Simulation summary

Calculations on DyMo2Ga4 (I4/mmm) with r2SCAN meta-GGA yield a theoretical density of 8.98 g/cm^3, an E_hull (compound itself excluded from the hull) of 24 meV per atom and a density of states at the Fermi energy of 0.46 per eV per atom. Calculations on La3Cu2Si4 (P-62m) with r2SCAN meta-GGA yield a theoretical density of 5.64 g/cm^3, an E_hull (compound itself excluded from the hull) of -6 meV per atom, a cohesive energy of 5.02 eV per atom and a density of states at the Fermi energy of 0.35 per eV per atom. Calculations on Mo5Ge3 (I4/mcm) with r2SCAN meta-GGA yield a theoretical density of 9.64 g/cm^3, an E_hull (compound itself excluded from the hull) of 47 meV per atom, a cohesive energy of 5.08 eV per atom and a density of states at the Fermi energy of 0.53 per eV per atom. Calculations on LiSiBO4 (C2221) with r2SCAN meta-GGA yield a theoretical density of 2.75 g/cm^3, an E_hull (compound itself excluded from the hull) of 19 meV per atom and a cohesive energy of 6.15 eV per atom. Calculations on Pd6InPo2 (I4mm) with r2SCAN meta-GGA yield a theoretical density of 10.99 g/cm^3, an E_hull (compound itself excluded from the hull) of -7 meV per atom, a cohesive energy of 3.84 eV per atom and a density of states at the Fermi energy of 0.34 per eV per atom. Calculations on ErAl3 (Pm-3m) with r2SCAN meta-GGA yield a theoretical density of 5.54 g/cm^3, an E_hull (compound itself excluded from the hull) of -20 meV per atom and a density of states at the Fermi energy of 0.27 per eV per atom. In the lab, it shows a density of 5.498 g/cm³ (X-ray density). With r²SCAN+rVV10, we obtain for CsHf2P3 (P-3m1) a theoretical density of 6.94 g/cm^3, an E_hull (compound itself excluded from the hull) of 61 meV per atom, a cohesive energy of 5.24 eV per atom and a density of states at the Fermi energy of 0.19 per eV per atom. With r²SCAN+rVV10, we obtain for BiO2 (C2/c) a theoretical density of 9.54 g/cm^3, an E_hull (compound itself excluded from the hull) of -13 meV per atom and a cohesive energy of 3.92 eV per atom. Calculations on Ir6Sn5B2 (P-62m) with DFT-LDA yield a theoretical density of 14.09 g/cm^3 and a density of states at the Fermi energy of 0.21 per eV per atom. With r2SCAN meta-GGA, we obtain for AlHF2 (P-1) a theoretical density of 2.70 g/cm^3, an E_hull (compound itself excluded from the hull) of 29 meV per atom and a cohesive energy of 4.50 eV per atom. With r2SCAN meta-GGA, we obtain for Pd6P (P4/mmm) a theoretical density of 10.61 g/cm^3, an E_hull (compound itself excluded from the hull) of 19 meV per atom, a cohesive energy of 4.31 eV per atom and a density of states at the Fermi energy of 0.54 per eV per atom. Calculations on ordered CdSe0.5S0.5 (Pmc21) with r²SCAN+rVV10 yield a theoretical density of 5.23 g/cm^3, an E_hull (compound itself excluded from the hull) of 3 meV per atom and a cohesive energy of 2.86 eV per atom. Calculations on Rh9Te2 (P-3) (nonmagnetic calculation) with r2SCAN meta-GGA yield a theoretical density of 9.45 g/cm^3, a cohesive energy of 4.82 eV per atom and a density of states at the Fermi energy of 1.096 per eV per atom. Calculations on Ra3W2O9 (P63/mmc) with r2SCAN meta-GGA yield a theoretical density of 8.96 g/cm^3, an E_hull (compound itself excluded from the hull) of -16 meV per atom and a cohesive energy of 6.14 eV per atom. With r2SCAN meta-GGA, we obtain for ThRuP (I41md) a theoretical density of 10.17 g/cm^3, an E_hull (compound itself excluded from the hull) of 29 meV per atom, a cohesive energy of 6.35 eV per atom and a density of states at the Fermi energy of 0.64 per eV per atom. With r²SCAN+rVV10, we obtain for delta-NbH2 a theoretical density of 6.75 g/cm^3, an E_hull (compound itself excluded from the hull) of -140 meV per atom, a cohesive energy of 4.10 eV per atom and a density of states at the Fermi energy of 0.31 per eV per atom. In the lab, it shows a cohesive energy of 4.13 eV per atom. Calculations on LiCl·H2O (P2/c) with r2SCAN meta-GGA yield a theoretical density of 1.80 g/cm^3, an E_hull (compound itself excluded from the hull) of -18 meV per atom and a cohesive energy of 3.55 eV per atom. When LiCl(H2O) (phase not stated) is measured, the density is 1.78 g/cm³ (298 K). With r2SCAN meta-GGA, we obtain for TiCoCuSn (F-43m) a theoretical density of 8.41 g/cm^3, an E_hull (compound itself excluded from the hull) of 85 meV per atom, a cohesive energy of 4.34 eV per atom and a density of states at the Fermi energy of 0.00 per eV per atom. Calculations on KBa3(N3)Te3 (P2/m) with r2SCAN meta-GGA yield a theoretical density of 4.19 g/cm^3, an E_hull (compound itself excluded from the hull) of 24 meV per atom and a cohesive energy of 4.14 eV per atom. With r²SCAN+rVV10, we obtain for PbMgCl6 (R3) a theoretical density of 3.54 g/cm^3 and a cohesive energy of 2.99 eV per atom. With r2SCAN meta-GGA, we obtain for Ir2ZrGa (Fm-3m) a theoretical density of 14.15 g/cm^3, a cohesive energy of 6.42 eV per atom and a density of states at the Fermi energy of 0.283 per eV per atom. With r²SCAN+rVV10, we obtain for GdOBr (P4/nmm) a theoretical density of 6.89 g/cm^3, an E_hull (compound itself excluded from the hull) of -133 meV per atom and a cohesive energy of 6.09 eV per atom. Calculations on PrCoSn3 (I4mm) with r2SCAN meta-GGA yield a theoretical density of 7.85 g/cm^3, an E_hull (compound itself excluded from the hull) of 55 meV per atom and a density of states at the Fermi energy of 0.36 per eV per atom. Calculations on LiVSe2 (P63/mmc) (no spin) with r²SCAN+rVV10 yield a theoretical density of 5.37 g/cm^3 and a cohesive energy of 4.06 eV per atom. With r²SCAN+rVV10, we obtain for pyrite FeS2 a theoretical density of 5.10 g/cm^3, an E_hull (compound itself excluded from the hull) of 7 meV per atom and a cohesive energy of 4.26 eV per atom. In experiments on FeS2 (Pa-3), the density is 5.02 g/cm³ (pyrite, specific gravity) and the cohesive energy is 3.92 eV per atom (pyrite). Calculations on CuZnS2 (P3m1) with r2SCAN meta-GGA yield a theoretical density of 4.36 g/cm^3, an E_hull (compound itself excluded from the hull) of 27 meV per atom, a cohesive energy of 3.43 eV per atom and a density of states at the Fermi energy of 0.45 per eV per atom. Calculations on RbOH (Cmc21) with r²SCAN+rVV10 yield a theoretical density of 3.72 g/cm^3 and an E_hull (compound itself excluded from the hull) of -194 meV per atom. Experiment gives RbOH (P21/m) a density of 3.203 g/cm³ (284 K). Calculations on AuSe (Fmmm) with vdW-DF-cx yield a theoretical density of 9.90 g/cm^3 and a density of states at the Fermi energy of 0.16 per eV per atom. With r2SCAN meta-GGA, we obtain for MgCu2 (Fd-3m) a theoretical density of 5.97 g/cm^3, an E_hull (compound itself excluded from the hull) of -56 meV per atom, a cohesive energy of 3.30 eV per atom and a density of states at the Fermi energy of 0.38 per eV per atom. When MgCu2 (Fd-3m) is measured, the density is 5.76 g/cm³ (single crystal, 298 K). Calculations on Ba2IrGa (Pmmn) with r2SCAN meta-GGA yield a theoretical density of 6.95 g/cm^3, a cohesive energy of 3.93 eV per atom and a density of states at the Fermi energy of 0.451 per eV per atom. With r2SCAN meta-GGA, we obtain for Ca2MgSb2 (Pnma) a theoretical density of 3.84 g/cm^3, an E_hull (compound itself excluded from the hull) of -12 meV per atom and a cohesive energy of 3.26 eV per atom. Calculations on SrSc2Se4 (Cmcm) with r²SCAN+rVV10 yield a theoretical density of 4.78 g/cm^3, an E_hull (compound itself excluded from the hull) of 29 meV per atom and a cohesive energy of 5.12 eV per atom.